* reaction RhCl(CO)₂* + O* → RhCl(CO)* + CO₂* on the Rh(211) surface: harmonic transition-state theory on rev-vdW-DF2 (remark: this method missed its lab check on barriers; the saddle is only one stage's, and another may be higher; DFT didn't follow the whole path) log10 of the forward rate constant in s⁻¹ (200 °C, per site at unit coverages) 0.2, log10 of the forward rate constant in s⁻¹ (300 °C, per site at unit coverages) 2.4, log10 of the forward rate constant in s⁻¹ (400 °C, per site at unit coverages) 4.0, log10 of the backward rate constant in s⁻¹ (300 °C, per site at unit coverages) 5.2
* reaction Ru(dmbd)(CO)3* → Ru(CH3C(CH2)C(CH2)CH2)(CO)3* + H* on Ru(10-15), dmbd: 2,3-dimethylbutadiene: harmonic transition-state theory on optB88-vdW//rev-vdW-DF2 (remark: the same calculation in rev-vdW-DF2 missed its lab check on barriers; it probably has a faster way to split; only an estimate, as no saddle converged) log10 of the forward rate constant in s⁻¹ (200 °C) 9.0, log10 of the forward rate constant in s⁻¹ (300 °C) 9.8, log10 of the forward rate constant in s⁻¹ (400 °C) 10.4, log10 of the backward rate constant in s⁻¹ (300 °C, per site at unit coverages) -0.5, log10 of the reaction probability per collision from the gas (300 °C) 0.0
* CH₃CH₂OH* dissociation to CH₂CH₂OH* + H* on F/Mo(110) with 10.7 F atoms/nm², supercell area of 1.12 nm²: harmonic transition-state theory on optB88-vdW//rev-vdW-DF2 (remark: the same calculation in rev-vdW-DF2 missed its lab check on clean surfaces' barriers; the layer has a lower arrangement that the search missed; the layer rearranges into a higher form than its reference, and a lower one may exist) log10 of the forward rate constant in s⁻¹ (200 °C) 2.4, log10 of the forward rate constant in s⁻¹ (300 °C) 4.1, log10 of the forward rate constant in s⁻¹ (400 °C) 5.3, log10 of the backward rate constant in s⁻¹ (300 °C, per site at unit coverages) 4.5
* reaction Ir(MeCp)* + O* → Ir(cyclo[C(CH2)CHCHCHCH])* + OH* on Ir(111): harmonic transition-state theory on optB88-vdW//rev-vdW-DF2 (remark: the same calculation in rev-vdW-DF2 missed its lab check on barriers; the barrier may be too low, as DFT didn't follow the whole path) log10 of the forward rate constant in s⁻¹ (200 °C, per site at unit coverages) -0.6, log10 of the forward rate constant in s⁻¹ (300 °C, per site at unit coverages) 1.7, log10 of the forward rate constant in s⁻¹ (400 °C, per site at unit coverages) 3.3, log10 of the backward rate constant in s⁻¹ (300 °C, per site at unit coverages) 6.2